Simulation summary

* Si, Cr-Ga pair (Cr<sub>i</sub>–Ga<sub>Si</sub>), charge +1, spin 2, about Cs symmetry, nucleus: Si with 4 Si at 2.33 to 2.36 Å, 4.88 Å from the atom with the most spin: DD-PBE0 on HSE06 geometries (remark: the isotropic part lacks core polarization) isotropic HFCC of ²⁹Si -7.00 MHz, anisotropic ²⁹Si hyperfine constant b (A∥ = a + 2b) -0.83 MHz
* 4H-SiC (space group P63mc), vanadium (V, which isn't a vacancy) on Si's site next to interstitial H, 4H polytype, charge -1, spin 1/2, on the hexagonal site of Si, about Cs symmetry, nucleus: Si with 4 C at 1.84 to 1.89 Å, 3.13 Å from the atom with the most spin, mean of 2 alike: r2SCAN on HSE06 geometries (remark: the isotropic part lacks core polarization) isotropic HFCC of ²⁹Si -22.5 MHz, anisotropic ²⁹Si hyperfine constant b (A∥ = a + 2b) -1.40 MHz